Calculated properties

| formula | symmetry | method | result |
|---|---|---|---|
| RbGaF4 | I-4m2 | DFT (PBE) | ρ 3.329 g cm⁻³; mean distance to the closest neighbouring atom 1.997 Å; a-axis length 7.683 Å; cell length c 3.906 Å; mean Rb-site bond distance (CN = 8) 3.004 Å |
| monoclinic Nb2VCN2 | C2, No. 5 | DFT (PBEsol) | ρ 7.551 g cm⁻³; mean distance to the closest neighbouring atom 2.157 Å; a-axis length 6.284 Å; b-axis length 5.025 Å; cell length c 4.010 Å; conventional unit-cell parameter β 106.0 degrees |